BaCuSnGe2 in No. 107 by HISS -> computed band-gap energy 0.00 eV